Computed values

## Ti<sub>8</sub>LiPtCu<sub>2</sub> (C2/m, No. 12)
PBEsol results
remark: doubtful: it relaxed to a cell whose proportions differ from the given one's by over 8%
bulk modulus B<sub>0</sub>: 127 GPa

## MgSnTe<sub>2</sub> (R-3m, No. 166), pressurized to 0.5 GPa
r²SCAN results
atomic volume: 29.2 Å3/atom